DFT results

* In$_2$Ag$_7$Au$_3$ (P3m1), $\mathrm{Zn_{Ag}}$ (site 1 of 7), 1/28 substitution: PBEsol N(E) within ~0.4 eV of E$_F$ 0.317 states/eV per atom
* MgZr3N (Cmcm), Mo substituting for Zr (15-fold site), 1 in 18: PBEsol energy of substitution 1.45 eV
* Al$_2$GaN$_2$As (P1), neutral $\mathrm{V_{As}}$ (site 1 of 2), supercell of 24 atoms: PBEsol N(E) within ~0.4 eV of E$_F$ 0.127 states/eV per atom
* Al$_2$In$_4$NP$_5$ (Pm), $\mathrm{Si_{P}}$ (site 4 of 5), 1/10 substitution: r2SCAN energy of substitution 2.07 eV